DFT results

| compound | symmetry | theory | remark | result |
|---|---|---|---|---|
| monoclinic K3Er2SbTe6 | #12 | r2SCAN+rVV10 | 4f levels left out | E_hull 2 meV atom⁻¹; volumetric mass density 5.36 g/cm³; formation energy per atom including spin-orbit coupling -1.280 eV/atom |
| orthorhombic MgAu2Al2 | #59 | DFT (r2SCAN) | - | Au 5d PDOS per atom integrated over occupied states 9.6; barycentre of the filled part of the Au 5d band referenced to the Fermi energy -5.73 eV; Al 3p PDOS per atom integrated over occupied states 2.5; barycentre of the filled part of the Al 3p band referenced to the Fermi energy -3.63 eV |
| trigonal Ca6Mg2In | #164 | DFT (r2SCAN) | - | absorptive part of the interband relative permittivity at 0.5 eV 80; absorptive part of the interband relative permittivity at 0.75 eV 44; absorptive part of the interband relative permittivity at 1 eV 29; absorptive part of the interband relative permittivity at 1.25 eV 18; absorptive part of the interband relative permittivity at 1.5 eV 12; absorptive part of the interband relative permittivity at 2 eV 6.3 |
| tetragonal ScZrRuAg | #99 | DFT (r2SCAN) | - | real part of the relative permittivity at 633 nm 1.4; imaginary part of the dielectric function at 633 nm 16 |
| La3Ni2RhSn3 | P-62m | hybrid DFT (HSE06) | - | computed energy band gap 0.00 eV |
| hexagonal Th2AuSi3 | #187 | DFT (r2SCAN) | - | Th 6d PDOS per atom integrated over occupied states 2.9; barycentre of the filled part of the Th 6d band referenced to the Fermi energy -2.89 eV; Th 5f PDOS per atom integrated over occupied states 0.5; barycentre of the filled part of the Th 5f band referenced to the Fermi energy -1.97 eV; Au 5d PDOS per atom integrated over occupied states 9.4; barycentre of the filled part of the Au 5d band referenced to the Fermi energy -6.03 eV |
| tetragonal GdAgTe2 | #113 | r2SCAN+rVV10 | - | m* of holes parallel to the (001) plane 0.52 m0; effective mass of holes in the c direction 0.36 m0 |
| Fe-langasite Sr3Fe3NbSi2O14 | - | r2SCAN+U | - | bulk elastic modulus 96 GPa |
| tetragonal Zr3SnO8 | #121 | hybrid DFT (HSE06) | - | computed min. direct gap 5.60 eV; bandgap calculated with spin–orbit coupling (SOC) 5.50 eV; computed spin-orbit-corrected direct band-gap energy 5.59 eV |
| Cs3Li2UBr9 | P-3m1 | r2SCAN+U | - | effective density of states in the valence band at 300 K 7.7e+19 cm^-3; valence-band separation E_v1 − E_v2 within the VBM spin channel 0.05 eV; energy distance to the opposite-spin VBM 0.16 eV |
| Ni6RuGa | Fmmm | DFT (r2SCAN) | - | CIE L* 85; CIE a* 1; b* coordinate in CIELAB colour space 2; chroma (C*_ab) 2 |
| orthorhombic CaLaCr2O6 | #31 | r2SCAN+U | - | mean net atomic charge of Ca from Bader analysis 1.61 e; mean net atomic charge of La from Bader analysis 2.15 e; mean net atomic charge of Cr from Bader analysis 1.97 e; mean net atomic charge of O from Bader analysis -1.28 e |
| cubic SrLaPt4 | #216 | DFT (r2SCAN) | - | electronic DOS at the Fermi energy 0.75 per eV per atom |
| rhombohedral La8AsP3Te4 | #166 | r2SCAN+rVV10 | - | plasma energy ħω_p 3.29 eV; r.m.s. Fermi speed 5.34 ×10⁵ m/s; electrical resistivity times electron MFP 25.4 ×10⁻¹⁶ Ω m²; min. plasma freq. 2.62 eV; largest principal value of ω_p 3.57 eV; ρλ along the most favorable axis 21.7 ×10⁻¹⁶ Ω m² |
| monoclinic Ca2ScF7 | #14 | DFT (r2SCAN) | - | effective mass of holes at 6° to the bc-plane normal 24 m0 |
| tetragonal MgGaVO4 | #91 | r2SCAN+U | - | m* of holes parallel to the (001) plane 20 m0; effective mass of holes in the c direction 6.5 m0 |